Calculated properties

Within PBEsol, hcp In (P63/mmc) is found to have a DOS near EF (about ±0.2 eV) of 0.474 states/eV per atom, a Fermi velocity averaged over the Fermi surface of 13.32 10⁵ m/s, an arithmetic mean of the Voigt and Reuss shear moduli of 4.08 GPa, a polycrystalline Young's modulus (Hill) of 11.85 GPa, an elastic constant C11 of 45.89 GPa and an elastic constant C12 of 41.10 GPa. As measured, In (I4/mmm) has a shear modulus of 3.6 GPa. As measured, In (face-centred tetragonal, I4/mmm) has a Young's modulus of 10.8 GPa.

Within PW91, HfZr2CN2 (I4mm) is found to have a DOS near EF (about ±0.2 eV) of 0.265 states/eV per atom.

Within AM05, Zr2TiVSi4 (Pmm2) (at 9 GPa) is found to have a DOS near EF (about ±0.2 eV) of 0.490 states/eV per atom.

Mn3CuAs2 (P4mm) (+2.4% uniaxial strain along [110]) was studied in LDA, where its DOS near EF (about ±0.2 eV) equals 0.674 states/eV per atom, its spin polarisation of the electronic states near the Fermi level equals -32.09 % and its largest atomic spin magnetic moment equals 3.432 Bohr magnetons.

Within PBE, ThCr2Si2-type Ba122 (-0.8% uniaxial deformation along [001]) is found to have a DOS near EF (about ±0.2 eV) of 0.685 states/eV per atom, an energy difference ΔE with respect to the unstrained lattice of 0.187 meV atom⁻¹ and a longitudinal stress in uniaxial tension (+) or compression (−) of -0.427 GPa.

LiCuH₂ (P4/mmm) was studied in optB88-vdW, where its DOS near EF (about ±0.2 eV) equals 0.059 states/eV per atom.

AuCuSn2 (Imm2) (-1% uniaxial strain along [010]) was studied in PBEsol, where its DOS near EF (about ±0.2 eV) equals 0.307 states/eV per atom, its energy difference ΔE with respect to the unstrained lattice equals 0.965 meV atom⁻¹ and its longitudinal stress in uniaxial tension (+) or compression (−) equals -1.432 GPa.

Within PBE, RuNi3Si4 (Pm) is found to have a DOS near EF (about ±0.2 eV) of 0.227 states/eV per atom.

MoReTe₄ (P-6m2) was studied in LAK, where its DOS near EF (about ±0.2 eV) equals 0.247 states/eV per atom, its spin polarisation of the electronic states near the Fermi level equals 99.00 % and its largest atomic spin magnetic moment equals 1.237 Bohr magnetons.

GdPt₃ (Pm-3m) (in the GdIr₃ lattice) was studied in LDA, where its DOS near EF (about ±0.2 eV) equals 0.620 states/eV per atom, its Fermi velocity averaged over the Fermi surface equals 4.385 10⁵ m/s, its spin polarisation of the electronic states near the Fermi level equals -2.36 % and its largest atomic spin magnetic moment equals 6.971 Bohr magnetons.

NiCu₄Al₂ (R3m) was studied in PBEsol, where its DOS near EF (about ±0.2 eV) equals 0.400 states/eV per atom.

Cu₂SeTe (P-6m2) (+1.6% axial strain along [0001] at fixed cross-section) was studied in r2SCAN, where its DOS near EF (about ±0.2 eV) equals 0.591 states/eV per atom, its Fermi velocity averaged over the Fermi surface equals 6.133 10⁵ m/s, its energy difference ΔE with respect to the unstrained lattice equals 1.492 meV atom⁻¹ and its longitudinal stress in uniaxial tension (+) or compression (−) equals 1.476 GPa.

Within LDA, MnTe (P63/mmc) (+1.5% biaxial strain in the (11-20) plane) is found to have a DOS near EF (about ±0.2 eV) of 0.474 states/eV per atom, a Fermi velocity averaged over the Fermi surface of 2.850 10⁵ m/s and a largest atomic spin magnetic moment of 3.559 Bohr magnetons. When unstrained MnTe (NiAs type, P63/mmc) is measured, the ordered moment is 5 μB (for Mn).

CsCl-type AuY was studied in revPBE, where its DOS near EF (about ±0.2 eV) equals 0.601 states/eV per atom and its Fermi velocity averaged over the Fermi surface equals 6.022 10⁵ m/s.

B2 CoFe (Pm-3m) was studied in r2SCAN, where its DOS near EF (about ±0.2 eV) equals 0.318 states/eV per atom, its Fermi velocity averaged over the Fermi surface equals 7.067 10⁵ m/s, its spin polarisation of the electronic states near the Fermi level equals -17.82 % and its largest atomic spin magnetic moment equals 3.068 Bohr magnetons. In the lab, CoFe (Pm-3m) shows an ordered moment of 2.9 μB (for Fe, ordered alloy, neutron diffraction and magnetometer).

Pt4AgAuIn2 (P4/mmm) was studied in LDA, where its DOS near EF (about ±0.2 eV) equals 0.185 states/eV per atom.

Within WC, NiSi2 (Fm-3m) (+2% biaxial strain in the (111) plane) is found to have a DOS near EF (about ±0.2 eV) of 0.319 states/eV per atom and a Fermi velocity averaged over the Fermi surface of 6.655 10⁵ m/s.

Within PBEsol, MnCoPd₃Ni₃ (P-4m2) is found to have a DOS near EF (about ±0.2 eV) of 1.107 states/eV per atom, a spin polarisation of the electronic states near the Fermi level of -66.38 % and a largest atomic spin magnetic moment of 3.814 Bohr magnetons.

Within PBE, AgCuHg (Imma) is found to have a DOS near EF (about ±0.2 eV) of 0.303 states/eV per atom.

Within PBE, GaAlNAs (P3m1) (in the GaAlNP lattice) is found to have a DOS near EF (about ±0.2 eV) of 0.099 states/eV per atom.

Within SCAN, HfTi₂MoN₄ (P3m1) is found to have a DOS near EF (about ±0.2 eV) of 0.546 states/eV per atom.

Co (cobalt) (I4/mmm) was studied in LDA, where its DOS near EF (about ±0.2 eV) equals 1.421 states/eV per atom, its Fermi velocity averaged over the Fermi surface equals 3.157 10⁵ m/s, its spin polarisation of the electronic states near the Fermi level equals -76.61 % and its largest atomic spin magnetic moment equals 1.619 Bohr magnetons. In the lab, Co (phase not stated) shows an ordered moment of 1.71 μB (for Co, net of 3d and 4s parts, neutron diffraction).

Within PBEsol, Pb₅C₃Ge₂ (R3m) (pressurized to 2.5 GPa) is found to have a DOS near EF (about ±0.2 eV) of 0.290 states/eV per atom.

YCu (Pm-3m) was studied in LDA (VWN), where its DOS near EF (about ±0.2 eV) equals 0.586 states/eV per atom and its Fermi velocity averaged over the Fermi surface equals 5.818 10⁵ m/s.

A two-dimensional structure of CoWS₂Br₂ was studied in LDA, where its DOS near EF (about ±0.2 eV) equals 0.843 states/eV per atom, its spin polarisation of the electronic states near the Fermi level equals 15.54 % and its largest atomic spin magnetic moment equals 0.390 Bohr magnetons.

W₃Mo (P2/m) was studied in PBEsol, where its DOS near EF (about ±0.2 eV) equals 0.499 states/eV per atom and its Fermi velocity averaged over the Fermi surface equals 7.209 10⁵ m/s.

Nb₃Ta₃PtAl (R3) (+2.25% (0001) biaxial strain) was studied in PBEsol, where its DOS near EF (about ±0.2 eV) equals 1.310 states/eV per atom, its energy difference ΔE with respect to the unstrained lattice equals 14.49 meV atom⁻¹ and its average of the two in-plane principal stresses (tension taken as positive) equals 6.159 GPa.

Within MS2, a sheet of HfVS4 (+2% biaxial strain in its plane) is found to have a DOS near EF (about ±0.2 eV) of 0.222 states/eV per atom, a spin polarisation of the electronic states near the Fermi level of 90.70 % and a largest atomic spin magnetic moment of 1.086 Bohr magnetons.

Within optB88-vdW, MnZnO₂ (Pmc2₁) (-2% (001) biaxial strain) (remark: doubtful) is found to have a DOS near EF (about ±0.2 eV) of 0.055 states/eV per atom and a spin polarisation of the electronic states near the Fermi level of 73.92 %.

Ga2NP (P3m1) (-1.5% biaxial strain in the (0001) plane) was studied in PBE+D4, where its DOS near EF (about ±0.2 eV) equals 0.088 states/eV per atom, its energy difference ΔE with respect to the unstrained lattice equals 5.261 meV atom⁻¹ and its average of the two in-plane principal stresses (tension taken as positive) equals -3.630 GPa.

CaCo₂Ge₂ (I4/mmm) (in the CaPd₂Ge₂ lattice) was studied in AM05, where its DOS near EF (about ±0.2 eV) equals 0.710 states/eV per atom, its spin polarisation of the electronic states near the Fermi level equals 3.89 % and its largest atomic spin magnetic moment equals 0.545 Bohr magnetons.

MgAuGa (P-62m) (+2% (11-20) biaxial strain, out-of-plane dimension fixed) was studied in LDA, where its DOS near EF (about ±0.2 eV) equals 0.314 states/eV per atom.